formula, symmetry, case, theory, remark, result
tetragonal In4Y3Sr, "P4/mmm, #123", "V_{In}^× defect, 32-atom cell", optB88-vdW, -, "near-Fermi-level density of states (DOS, window half-width ≈ 0.4 eV) 0.681 states/eV per atom"
tetragonal Nb3B2, "P4/mbm, #127", "Mn_{Nb} defect (12-fold site), 2.78% Mn", HSE, -, "near-Fermi-level density of states (DOS, window half-width ≈ 0.4 eV) 0.238 states/eV per atom"
trigonal PdScP, "P31m, #157", "V_{P}^× defect (next to 6 Pd and 3 Sc), 27-atom cell", HSE, -, "near-Fermi-level density of states (DOS, window half-width ≈ 0.4 eV) 0.160 states/eV per atom"
hexagonal Zn3Zr, "P6_3/mmc, #194", "Zn_{Zr}^× defect, 24-atom cell", mBEEF, -, "near-Fermi-level density of states (DOS, window half-width ≈ 0.4 eV) 0.440 states/eV per atom"
tetragonal Sn2Mo, "I4/mcm, #140", -, r²SCAN, -, "near-Fermi-level density of states (DOS, window half-width ≈ 0.4 eV) 0.443 states/eV per atom"
cubic InZnAgPd, "F-43m, #216", "Au_{Zn} defect, 1 in 8", vdW-DF2, -, "near-Fermi-level density of states (DOS, window half-width ≈ 0.4 eV) 0.303 states/eV per atom"
Hf3Zr3PdSb2, P31m, "neutral Pd-on-Zr antisite, 27-atom cell", HSE, -, "near-Fermi-level density of states (DOS, window half-width ≈ 0.4 eV) 0.543 states/eV per atom"
tetragonal GaMnGe, "P4/nmm, #129", "substitutional vanadium on the Ga site, 1 in 8", r²SCAN, doubtful, "near-Fermi-level density of states (DOS, window half-width ≈ 0.4 eV) 0.410 states/eV per atom; spin polarisation in the vicinity of the Fermi level -16.47 %; net spin magnetic moment per cell 23.5 Bohr magnetons; largest single-site spin moment (m_max) 3.466 Bohr magnetons"
hexagonal NbSe2, "P6_3/mmc, #194", -, DFT-LDA, doubtful: the cell's symmetry or starting geometry may have kept it from a lower structure, "near-Fermi-level density of states (DOS, window half-width ≈ 0.4 eV) 0.642 states/eV per atom"
Ca2Pd4SnGe3, P-4m2, "Si substituting for Ge (4-fold site), 1 in 12", r²SCAN, -, "near-Fermi-level density of states (DOS, window half-width ≈ 0.4 eV) 0.456 states/eV per atom"
hexagonal Pd6LaSi4, "P-6m2, #187", -, HSE12s, -, "near-Fermi-level density of states (DOS, window half-width ≈ 0.4 eV) 0.375 states/eV per atom"
monoclinic SnAg2Sb, "P2_1/m, #11", -, r²SCAN, -, "near-Fermi-level density of states (DOS, window half-width ≈ 0.4 eV) 0.346 states/eV per atom"
tetragonal Pd6WMg, "P4/mmm, #123", -, r2SCAN+SOC, -, "near-Fermi-level density of states (DOS, window half-width ≈ 0.4 eV) 0.403 states/eV per atom"
tetragonal Ir4La2GeSi3, "P-4m2, #115", -, r²SCAN, -, "near-Fermi-level density of states (DOS, window half-width ≈ 0.4 eV) 0.478 states/eV per atom"
triclinic MoSiC2, "P1, #1", -, r²SCAN, -, "near-Fermi-level density of states (DOS, window half-width ≈ 0.4 eV) 0.349 states/eV per atom"
Ti2AgAl3, R-3m, "Sn substituting for Al, 1 in 12", GGA-PBEsol, -, "near-Fermi-level density of states (DOS, window half-width ≈ 0.4 eV) 0.843 states/eV per atom; net spin magnetic moment per cell 0.000 Bohr magnetons; largest single-site spin moment (m_max) 0.000 Bohr magnetons"
hexagonal Al5InCaBa4, "P-6m2, #187", "In_{Ca}^× defect, 44-atom cell", r2SCAN+SOC, -, "near-Fermi-level density of states (DOS, window half-width ≈ 0.4 eV) 0.504 states/eV per atom"
2H-TaS2, "P6_3/mmc, #194", -, optB88-vdW, -, "near-Fermi-level density of states (DOS, window half-width ≈ 0.4 eV) 0.645 states/eV per atom"
hexagonal Co5Ge3, "P6_3/mcm, #193", "Al_{Ge} defect, 1 in 12", r²SCAN, -, "near-Fermi-level density of states (DOS, window half-width ≈ 0.4 eV) 0.491 states/eV per atom; spin polarisation in the vicinity of the Fermi level -36.78 %; net spin magnetic moment per cell 23.87 Bohr magnetons; largest single-site spin moment (m_max) 1.544 Bohr magnetons"
Zr2TiAl3, P63/mmc, "neutral Ti vacancy, 36-atom cell", LDA (VWN), "doubtful: the average over energy may be far from the value at the Fermi level itself, and can even change the other way", "near-Fermi-level density of states (DOS, window half-width ≈ 0.4 eV) 0.899 states/eV per atom"
InSbTe2, -, "S substituting for Te (5-fold site) in a sheet, 1 in 16", HSE, -, "near-Fermi-level density of states (DOS, window half-width ≈ 0.4 eV) 0.248 states/eV per atom"
TiCoSi, P-62m, "Cd substituting for Co, 1 in 9", DFT-LDA, -, "near-Fermi-level density of states (DOS, window half-width ≈ 0.4 eV) 0.743 states/eV per atom"
monoclinic Zn8Cu3Ca3, "C2/m, #12", "Ni_{Zn} defect (5-fold site), 1 in 16", HSE, -, "near-Fermi-level density of states (DOS, window half-width ≈ 0.4 eV) 0.356 states/eV per atom"
B2 InRh, -, "Al_{In} defect, 1 in 16", r²SCAN, -, "near-Fermi-level density of states (DOS, window half-width ≈ 0.4 eV) 0.483 states/eV per atom"